DFT results

| Formula | Space group | Functional | Remark | CdSiPAs–CdGePAs mixing energy (Cc endmembers as reference) [meV/atom] |
|---|---|---|---|---|
| Cd2SiGeP2As2 | P1, triclinic | PBE0 | doubtful: it includes the strain energy of another functional's geometry | -0.315 |
| Cd4Si3GeP4As4 | P1 | DFT (LDA) | doubtful: it includes the strain energy of another functional's geometry | 0.441 |